We ran DFT-HSE06 on Mg on Zr's site next to N on O's site in monoclinic ZrO2 [P21/c] (charge 0, spin 1/2, on the O site with 3 Zr at a mean 2.09 Å, about C1 symmetry, nucleus: Zr with 6 O at 2.05 to 2.31 Å and 1 N at 2.26 Å, 2.26 Å from the atom with the most spin) (remark: the isotropic part lacks core polarization) and found that its anisotropic component (A∥ − A_iso)/2 of the ⁹¹Zr hyperfine tensor is 0.66 MHz.
When a nearest-neighbor F_O–F_O pair in ZrHfO4 [Pc] (polar orthorhombic phase, Hf and Zr in alternate (001) planes, charge +1, spin 1/2, on the O site with 1 Hf and 2 Zr at a mean 2.11 Å and the O site with 2 Hf and 1 Zr at a mean 2.11 Å, about C1 symmetry, nucleus: Zr with 7 O at 2.03 to 2.30 Å, 3.47 Å from the atom with the most spin) is calculated with PBEsol on HSE06 geometries (remark: hardly checked against measurements for such a metal; this charge is never the stable one; the orbital term is left out, and may be large; the isotropic part lacks core polarization), the anisotropic component (A∥ − A_iso)/2 of the ⁹¹Zr hyperfine tensor is 0.65 MHz.
When a nearest-neighbor Sc_Hf–Zr_Hf pair in polar orthorhombic HfO2 [Pca21] (charge 0, spin 1/2, about C1 symmetry, nucleus: Zr with 7 O at 2.02 to 2.29 Å, part of the defect, 3.73 Å from the atom with the most spin) is calculated with PBEsol on HSE06 geometries (remark: the electron may be partly the host's own; the isotropic part lacks core polarization), the anisotropic component (A∥ − A_iso)/2 of the ⁹¹Zr hyperfine tensor is -0.06 MHz.
We ran DFT-HSE06 on a nearest-neighbor P_Si–V_O pair in ZrSiO4 [I41/amd] (charge 0, spin 1/2, about Cs symmetry, nucleus: Zr with 7 O at 2.15 to 2.29 Å, with the most spin) (remark: hardly checked against measurements for such a metal; the orbital term is left out, and may be large; the isotropic part lacks core polarization) and found that its anisotropic component (A∥ − A_iso)/2 of the ⁹¹Zr hyperfine tensor is -15.8 MHz.
When a nearest-neighbor La_Al–Zr_Al pair in α-Al2O3 [R-3c] (charge +2, spin 1/2, about C1 symmetry, nucleus: Zr with 6 O at 2.00 to 2.10 Å, part of the defect, 5.41 Å from the atom with the most spin) is calculated with DD-PBE0 on HSE06 geometries (remark: the isotropic part lacks core polarization), the anisotropic component (A∥ − A_iso)/2 of the ⁹¹Zr hyperfine tensor is -0.05 MHz.